First-principles data

* Ni$_{4}$Nb$_{2}$O$_{9}$ (space group P$\bar{3}$c1): r2SCAN+U magnetic moment 0.00 Bohr magnetons per atom
* Li2 Si1 Sr1 Te4 (space group #152): r2SCAN+rVV10 calculated density 4.27 g/cm3, energy relative to competing phases 33 meV/atom, cohesive energy 3.46 eV per atom
* CuGeSiAs3 (space group Cc): HSE06 computed smallest valence-to-conduction band separation at the same k-point 0.63 eV, computed band gap including spin-orbit coupling 0.45 eV, calculated density 5.04 g/cm3, energy relative to competing phases 3 meV/atom
* TaW$_{2}$O$_{7}$F$_{2}$ (space group C2): r2SCAN smallest eigenvalue of the plasma frequency tensor 3.23 eV, median-to-maximum ratio of the plasma frequencies along the three principal axes 1, α$_{sol}$ (flat surface) 61 %, T$_{vis}$ (daylight, 200 nm thick film) 39 %, −ε$_{1}$/ε$_{2}$ at 555 nm 0.00, optical reflectivity at a wavelength of 555 nm 6 %
* In2SnSe3 (space group P-3m1): r2SCAN computed band-gap energy 0.00 eV
* TiNbO$_{3}$N (space group P2$_{1}$): r2SCAN bulk modulus B 232 GPa
* NbB4 (space group P63/mmc): PBEsol bulk modulus B 259 GPa
* CrF$_{2}$(110) slab (space group P4$_{2}$/mnm): r2SCAN surface energy σ 0.19 J/m²
* HfCo$_{7}$ (space group P4/mmm): r2SCAN ΔE$_{f}$ -0.05 eV per atom
* Cu$_{2}$Hg$_{3}$Ga$_{2}$S$_{2}$Cl$_{6}$ (space group P$\bar{1}$): a learned potential, on a structure that the potential relaxed and DFT didn't MLIP-relaxed volume (no DFT relaxation) 24.02 Å³/atom, energy of formation ΔE$_{f}$ from a machine-learned interatomic potential at the geometry optimized with that potential rather than DFT -0.812 eV per atom, ΔE$_{MLIP}$ vs. competing phases (MLIP-relaxed, not DFT-relaxed) 46 meV/atom
* CuAsTeSe (space group P2$_{1}$/m): r2SCAN+rVV10 mean atomic volume 24.9 Å³/atom
* K3TaO4 (space group P2/c): HSE06 computed band-gap energy 5.47 eV
* Fe$_{8}$Co$_{7}$Ni (space group Pm$\bar{3}$m): phonons alone in PBEsol, with the spins held in order, at 300 K phonon contribution to the electrical resistivity at 300 K 2.97 uOhm cm, phonon-limited electron mean free path at 300 K 47.8 nm
* TaNb$_{5}$InSb (space group P4mm): r2SCAN calculated density 9.71 g/cm3, energy relative to competing phases 110 meV/atom, cohesive energy 5.74 eV per atom, DOS at E$_{F}$ 0.75 per eV per atom
* Zn$_{4}$Be$_{3}$Ge$_{3}$O$_{13}$ (space group P$\bar{4}$3n): r2SCAN magnetic moment 0.00 Bohr magnetons per atom
* SrTi$_{2}$O$_{5}$ (space group Cmmm): r2SCAN magnetic moment 0.00 Bohr magnetons per atom
* ordered CsCdIn$_{0.5}$Al$_{0.5}$Te$_{3}$ (space group C2): r2SCAN maximum directional lattice thermal conductivity at 300 K from the Boltzmann transport equation with r2SCAN 0.33 W/m-K
* Li$_{3}$Y$_{13}$O$_{10}$N$_{6}$ (space group R$\bar{3}$m): r2SCAN transparency bandwidth above the lowest plasmon energy 1.49 eV, hyperbolic bandwidth 0.66 eV, C* (CIE L*C*h) 52, L* colour parameter 46, redness (a*) 45, CIELAB yellow-blue coordinate b* 26
* MgThV$_{2}$O$_{8}$ (space group P2$_{1}$): r2SCAN+U mean atomic volume 12.7 Å³/atom
* ZnPdO$_{3}$ (space group C2/m): r2SCAN+rVV10 magnetic moment 0.00 Bohr magnetons per atom
* Be$_{2}$NiO$_{3}$ (space group Cmc2$_{1}$): r2SCAN magnetic moment 0.00 Bohr magnetons per atom
* K$_{2}$TeSe$_{2}$ (space group Cmc2$_{1}$): r2SCAN+rVV10 computed smallest valence-to-conduction band separation at the same k-point 1.09 eV
* VBO$_{4}$ (space group P$\bar{4}$3n): r2SCAN computed band-gap energy 3.28 eV
* SrHgTi$_{2}$O$_{6}$ (space group P4$_{2}$mc): r2SCANh computed band-gap energy 3.36 eV